{"formula": "ZnRuP2", "sg": "R3m", "case": "+1.6% biaxial strain in the (0001) plane", "xc": "AM05", "average DOS within approximately ±0.2 eV of the Fermi level [states/eV per atom]": 0.783, "mean Fermi velocity ⟨vF⟩ [10⁵ m/s]": 3.438}
{"formula": "WMoS4", "case": "sheet, +1% biaxial strain in its plane", "xc": "Stillinger-Weber (force field)", "strain energy [meV/atom]": 2.471, "mean in-plane stress (σxx + σyy)/2 (negative in compression) [N/m]": 1.370}
{"formula": "EuPt4Ga4", "sg": "P6_3/mmc", "xc": "PBE+U", "magnetic moment per atom [Bohr magnetons per atom]": 0.8}
{"formula": "Al3P2As", "sg": "P3m1", "case": "+0.75% uniaxial strain along [0001]", "xc": "PBE0", "calculated min. direct gap [eV]": 3.972}
{"formula": "LaPd5", "sg": "P6/mmm", "case": "+3% biaxial strain in the (0001) plane, other dimensions held", "xc": "r²SCAN", "mean nearest-neighbour (NN) spacing [Å]": 2.817, "shortest bond length from Pd to its first coordination sphere [Å]": 2.745, "longest Pd–neighbour distance in the first coordination sphere [Å]": 2.754}
{"formula": "TiC", "sg": "P-6m2", "xc": "GGA-PBE", "E_f [eV per atom]": -0.2, "measured": "TiC (Fm-3m): formation enthalpy -184.5 kJ/mol (298.15 K)"}
{"formula": "WMoTe4", "sg": "P-6m2", "xc": "rVV10", "remark": "doubtful", "reciprocal of the direction-averaged inverse hole effective mass [m₀]": 1.374}
{"formula": "GeSi7C8", "sg": "P3m1", "xc": "PET-OMAD-S (machine-learned potential)", "bulk modulus [GPa]": 209}
{"formula": "Cd2SSe", "sg": "P3m1", "case": "+0.5% biaxial strain in the (0001) plane", "xc": "GGA-PBEsol", "reciprocal of the direction-averaged inverse hole effective mass [m₀]": 0.216, "strain energy [meV/atom]": 0.354, "average of the two in-plane principal stresses (tension taken as positive) [GPa]": 0.431}
{"formula": "vacancy-ordered double perovskite Cs2SnCl6", "sg": "Fm-3m", "case": "+2.4% biaxial strain in the (001) plane, other dimensions held", "xc": "GLLB-SC", "remark": "doubtful", "reciprocal of the direction-averaged inverse hole effective mass [m₀]": 2.575}
{"formula": "D022 VNi3", "xc": "GGA-PBE", "average DOS within approximately ±0.2 eV of the Fermi level [states/eV per atom]": 0.697, "mean Fermi velocity ⟨vF⟩ [10⁵ m/s]": 2.634, "Drude plasma energy ħω_p averaged over directions [eV]": 3.745, "basal-plane Drude plasma energy ħω_p [eV]": 3.807, "Drude ħω_p (c-axis component) [eV]": 3.618, "product of resistivity and electron mean free path, averaged over directions [10⁻¹⁶ Ω m²]": 12.07}
{"formula": "Ga3AlB2N6", "sg": "Amm2", "xc": "rev-vdW-DF2", "electron effective mass [m₀]": 0.34}
{"formula": "PdNi", "sg": "Pm-3m", "xc": "optB88-vdW", "average DOS within approximately ±0.2 eV of the Fermi level [states/eV per atom]": 1.625, "mean Fermi velocity ⟨vF⟩ [10⁵ m/s]": 3.087, "largest atomic spin magnetic moment [μ_B]": 0.002}
{"formula": "SrTiO3", "sg": "R3m", "case": "on the lattice of BaTiO3", "xc": "GGA-PBEsol", "reciprocal of the direction-averaged inverse hole effective mass [m₀]": 1.322}
{"formula": "VCo2NiSi2", "sg": "P2_1/m", "case": "-0.5% uniaxial strain along [001]", "xc": "PET-OMat-S (machine-learned potential)", "average volume per atom [Å³ per atom]": 12}
{"formula": "FePSe3", "sg": "R-3", "case": "-3.6% biaxial strain in the (0001) plane", "xc": "PBE+D3(BJ)", "remark": "doubtful", "lattice parameter a [Å]": 5.938, "length of lattice vector c [Å]": 18.20, "theoretical density [g/cm^3]": 5.803, "mean nearest-neighbour (NN) spacing [Å]": 2.267, "shortest bond length from P to its first coordination sphere [Å]": 2.164, "longest P–neighbour distance in the first coordination sphere [Å]": 2.268}
{"formula": "Ti6AlSiC4", "sg": "P-6m2", "case": "at 4 GPa", "xc": "revPBE", "average DOS within approximately ±0.4 eV of the Fermi level [states/eV per atom]": 0.307}
{"formula": "HfSSe", "sg": "P3m1", "xc": "rev-vdW-DF2", "G_VRH [GPa]": 25.82, "VRH Young's modulus [GPa]": 62.60, "elastic constant C11 [GPa]": 130.2, "elastic constant C12 [GPa]": 25.50, "elastic constant C13 [GPa]": 8.52}
{"formula": "SrGdAgGe3", "sg": "Fddd", "xc": "PBE+U", "magnetic moment per atom [Bohr magnetons per atom]": 0.0}
{"formula": "InGaSb2", "sg": "P3m1", "xc": "PET-OMat-S+D3(BJ) (machine-learned potential)", "average volume per atom [Å³ per atom]": 32}
{"formula": "Be3MnCoZn3", "sg": "P-4m2", "xc": "GGA-PBE", "average DOS within approximately ±0.2 eV of the Fermi level [states/eV per atom]": 0.506, "near-EF spin polarization [%]": 9.26, "largest atomic spin magnetic moment [μ_B]": 2.029}
{"formula": "Hf3ZrO8", "sg": "Amm2", "xc": "GGA-PBE", "theoretical density [g/cm^3]": 9.239, "mean nearest-neighbour (NN) spacing [Å]": 2.066, "lattice parameter a [Å]": 3.598, "b lattice parameter [Å]": 7.193, "length of lattice vector c [Å]": 10.48, "mean distance between the zirconium site and the 4 closest atoms [Å]": 2.077}
{"formula": "Ag3PS3", "sg": "R3c", "xc": "r²SCAN", "electron effective mass [m₀]": 0.47}
{"formula": "Y3Sc2AlN6", "sg": "P3m1", "case": "+1.2% uniaxial strain along [11-20]", "xc": "GGA-PBE", "lattice parameter a [Å]": 3.301, "length of lattice vector c [Å]": 16.00, "theoretical density [g/cm^3]": 5.100, "mean nearest-neighbour (NN) spacing [Å]": 2.289, "shortest bond length from Sc to its first coordination sphere [Å]": 2.287, "longest Sc–neighbour distance in the first coordination sphere [Å]": 2.318}